gaseous TeOF4, name: tetrafluorooxotellurium | ωB97M-V without VV10//ωB97X-D3(BJ) (remark: not checked against measurements) | mean static electronic polarizability: 6.28 Å³
gaseous SnHBr2, name: dibromohydridotin | ωB97M-V without VV10//ωB97X-D3(BJ) (remark: not checked against measurements) | mean static electronic polarizability: 13.1 Å³
gaseous Ga(MeCp)Me, name: methyl(methylcyclopentadienyl)gallium | ωB97M-V without VV10//ωB97X-D3(BJ) (remark: not checked against measurements) | mean static electronic polarizability: 17.5 Å³
gaseous AsI, name: arsenic monoiodide | ωB97M-V without VV10//ωB97X-D3(BJ) (remark: not checked against measurements) | mean static electronic polarizability: 10.0 Å³
gaseous Mo(CO)4(PMe3), name: tetracarbonyl(trimethylphosphine)molybdenum | ωB97M-V without VV10//ωB97X-D3(BJ) (remark: not checked against measurements) | mean static electronic polarizability: 25.8 Å³
gaseous BCl(OH)2, name: chlorodihydroxyborane | ωB97M-V without VV10//ωB97X-D3(BJ) (remark: not checked against measurements) | mean static electronic polarizability: 5.54 Å³
gaseous SnH2(OMe), name: dihydrido(methoxo)tin | ωB97M-V without VV10//ωB97X-D3(BJ) (remark: not checked against measurements) | mean static electronic polarizability: 9.31 Å³
gaseous SiH2(SMe2), name: (dimethyl sulfide)dihydridosilicon | ωB97M-V without VV10//ωB97X-D3(BJ) (remark: not checked against measurements) | mean static electronic polarizability: 13.2 Å³
gaseous GeMe(OMe), name: methoxo(methyl)germanium | ωB97M-V without VV10//ωB97X-D3(BJ) (remark: not checked against measurements) | mean static electronic polarizability: 9.81 Å³
gaseous TiCl2(OH)2, name: dichlorodihydroxotitanium | ωB97M-V without VV10//ωB97X-D3(BJ) (remark: not checked against measurements) | mean static electronic polarizability: 11.0 Å³
gaseous Hf(O)H2, name: dihydridooxohafnium | ωB97M-V without VV10//ωB97X-D3(BJ) (remark: not checked against measurements) | mean static electronic polarizability: 6.93 Å³
gaseous ZrCl2(NH2), name: amidodichlorozirconium | ωB97M-V without VV10//ωB97X-D3(BJ) (remark: not checked against measurements) | mean static electronic polarizability: 12.5 Å³